{"compound": "hydroxylated α-cristobalite SiO2(101) (single silanols, 4.9 OH/nm²)", "system": "O atom (in C2H7O3Si; bonded to H and Si; accepting an H bond from O, donating an H bond to O) of the adsorbed product of the step O-Si(nPr)(OMe)2* + H2O → O-Si(OH)(OMe)2* + C3H8 (earlier: Si(nPr)(OMe)3 binds at O-H and loses OMe as MeOH), at a coverage of 0.61/nm²", "method": "PBEsol ΔSCF on r2SCAN+rVV10 geometries", "remark": "its lab check passed, but had no case like this; the product may have lower forms", "core-level O 1s binding energy (from the vacuum level of the adsorbate-free surface, calibrated to one measured line) [eV]": 538.50, "core-level O 1s binding-energy shift (relative to the substrate's own line) [eV]": 0.55}